DFT results

Ag2GaSbSe4 (Cmme); PET-MAD-S 1.6 (machine-learned potential); shear modulus (Hill average) 20.95 GPa; Young's modulus (Hill average) 56.57 GPa; Poisson's ratio (Hill average) 0.350; longitudinal speed of sound in a polycrystal 3.676 km/s; transverse speed of sound in a polycrystal 1.764 km/s; elastic Debye temperature 209.8 K
MgSc2Ir (P4/mmm), -0.5% biaxial strain in the (110) plane; vdW-DF-C09; volume 19.8 Å³/atom